First-principles data

compound, space group, case, functional, result
Na3Au2Br, P4/mmm, -, PBEsol, DOS within ~0.2 eV of EF 0.116 states/eV per atom; GH 11.73 GPa; Young's modulus E in the Hill approximation 30.94 GPa; C11 37.38 GPa; C12 22.70 GPa; C13 21.73 GPa
ZrIrNiSi2, I-4m2, on the lattice of ZrCoNiSi2, PBEsol+SOC, DOS within ~0.2 eV of EF 0.536 states/eV per atom